| Compound | Symmetry | Case | Theory | Remark | Isotropic ⁷³Ge hyperfine coupling a [MHz] | Axial ⁷³Ge hyperfine coupling b (A∥ = a + 2b) [MHz] |
|---|---|---|---|---|---|---|
| diamond-cubic Ge | Fd-3m | In on Ge's site next to a vacancy of Ge, at the measured lattice, charge 0, spin 1/2, about C2h symmetry, nucleus: Ge with 4 Ge at 2.45 to 2.48 Å, 4.16 Å from the atom with the most spin, mean of 2 alike | DD-PBE0 on HSE06 geometries | probably depends on the cell's size; sensitive to the k-mesh; rough, as it's sensitive to the k-mesh; the isotropic part lacks core polarization | -10.3 | -0.65 |